interstitial F at the coincidence interface of Si-terminated CoSi2(111) with bcc Ta(110) (one solute atom per 1.22 nm², matched at 5:8 surface cells, rotated by 24.7°, Ta strained by 0.5% and -1.5%) was studied in RPBE (remark: not checked against measurements; an idealized interface, with no sites tried inside the Ta), where its segregation energy from its most stable form, which pushes one Co off its site into an interstice, in bulk CoSi2 (negative if bound) (most stable site) equals -0.83 eV.

Within PBEsol, B interstitial at the coincidence-site interface between Si-terminated CoSi<sub>2</sub>(111) and N-terminated WC-type TaN(0001) (one solute atom per 0.86 nm², matched at 7:12 surface cells, rotated by 10.9°, TaN strained by -2.2% and -2.2%) (remark: not checked against measurements; an idealized interface, with no sites tried inside the TaN; it's nearly two separate defects in one place; a lower structure may exist; the clean interface may be only metastable) is found to have a segregation energy from its most stable form, which pushes one Co off its site into an interstice, in bulk CoSi2 (negative if bound) (most stable site) of -1.26 eV.